Compound  Symmetry  Theory  Formation energy from the elements [eV/atom]
RbSn3Cl7  C2/m  r2SCAN+rVV10  -1.37